WC+SOC predicts that RuPt in P4/mmm, No. 123 has a N(E) within ~0.2 eV of E_F of 1.405 states/eV per atom and a mean magnitude of the group velocity on the Fermi surface of 4.370 10⁵ m/s.
r²SCAN predicts that Va_Li^× (site 1 of 3) in Li3VOF5 in P1, No. 1 (30 atoms/cell) has a total spin moment per cell of 2 Bohr magnetons and a max. atomic spin moment m_s of 0.684 Bohr magnetons.
PBEsol+DMFT predicts that ScZrRuFe in F-43m has a maximum dynamically screened moment of a d shell in the paramagnetic state of 0.445 Bohr magnetons and a maximum equal-time d-shell moment of 1.745 Bohr magnetons.
HSE gives a (101) surface slab of Ca5Ag4Zn (t_film ≈ 7 Å, surface ∥ parent {510}_cubic, outermost Ag → Au) an E_vac − E_F of 3.23 eV.
r²SCAN gives AgRhF5 in C2/c a N(E) within ~0.4 eV of E_F of 0.453 states/eV per atom, a degree of spin polarisation around E_F of -67.43 % and a max. atomic spin moment m_s of 0.421 Bohr magnetons.
HSE predicts that a (010)-oriented surface of LaTaN2O in Pbcm, No. 57 (11.2-Å-thick slab) has a specific surface energy of 1.35 J/m².
PET-OMAD-S (machine-learned potential) predicts that Ga5N3SeS2 in Pmm2, No. 25 has a Hill shear modulus of 58.00 GPa, an E_Hill of 145.2 GPa, a maximum zone-centre vibrational frequency of the computational cell of 609.0 cm⁻¹, a Ga5N3Se3–Ga5N3S3 mixing energy (Pmm2 endmembers as reference) of -17.41 meV per atom, a ν_H of 0.252 and a speed of sound (longitudinal, polycrystalline) of 5.763 km/s.
PBEsol+D3 predicts that Va_As^× (site 4 of 4) in Ga2AlAs2Sb in Pm, No. 6 (24-atom cell, chemical potentials of the pure elements) (remark: doubtful: it includes the strain energy of another functional's geometry) has a ΔE_f of 3.27 eV.
r²SCAN+rVV10 gives Ga2MnWO8 in Cmmm, No. 65 a magnetic moment per atom of 0.25 μ_B/atom.
HSE gives a (101)-oriented surface of Ta4W5 in I4/mmm, No. 139 (9.1-Å-thick slab) (remark: doubtful: it includes the strain energy of another functional's geometry) a specific surface energy of 3.61 J/m².
HISS+SOC predicts that La2AgP2O in C2/m, No. 12 has a calculated VBM–CBM gap of 0.80 eV.
HSE predicts that YSc2Hf3C3N3 in Cm, No. 8 has a N(E) within ~0.4 eV of E_F of 0.062 states/eV per atom.
HSE predicts that Va_N^× (site 1 of 2) in Sc2Hf3NbN6 in C2/m, No. 12 (36-atom cell, chemical potentials of the pure elements) (remark: doubtful: it includes the strain energy of another functional's geometry) has a ΔE_f of 3.57 eV.
r²SCAN predicts that W_Al^× in Nb2WAlC2 in P63mc, No. 186 (48-atom cell, chemical potentials of the pure elements) has a ΔE_f of 1.87 eV.
GGA-PBEsol predicts that Mg4FeRh5 in P4/mmm, No. 123 has an average volume per atom of 14.3 A^3/atom.
r²SCAN+D3(BJ) predicts that YZn2Al2 in I4/mmm, No. 139 has a N(E) within ~0.4 eV of E_F of 0.256 states/eV per atom.
MACE-MPA-0 (machine-learned potential) predicts that P substituting for O (site 2 of 3) in Ba2Sc2O5 in Pbam (1 in 20) has a ΔE_sub of 6.22 eV.
r²SCAN+SOC gives Va_Nb^× (next to 5 Ge and 5 Pt) in NbPtGe in P21/m, No. 11 (36 atoms/cell) a N(E) within ~0.4 eV of E_F of 0.495 states/eV per atom.
vdW-DF3-opt2 predicts that the (100) surface of RbCaSb in P4/nmm (13.3 Å film) has an electron affinity (EA) of 2.86 eV.
DD-RSH-CAM gives vanadium incorporated on the Sn sublattice in BeAg2SnS4 in I-4, No. 82 (1-in-4 replacement) (remark: doubtful) a calculated largest energy gap near the Fermi level of 1.873 eV.
GGA-PBEsol predicts that Fe9AlGa2 in P-3m1, No. 164 has an average volume per atom of 11.7 A^3/atom.
r²SCAN predicts that IrCo in Pnma has an average volume per atom of 12.6 A^3/atom.
r²SCAN+rVV10 gives Fe_Mo in dimolybdenum carbide in P-31m, No. 162 (1-in-18 replacement) a N(E) within ~0.4 eV of E_F of 0.591 states/eV per atom, a degree of spin polarisation around E_F of -3.76 %, a total spin moment per cell of 3.044 Bohr magnetons and a max. atomic spin moment m_s of 2.767 Bohr magnetons.
r²SCAN+SOC predicts that a (100)-oriented surface of La2Pd2In in P4/mbm, No. 127 (11.7-Å-thick slab) (remark: doubtful: it includes the strain energy of another functional's geometry) has a specific surface energy of 1.21 J/m².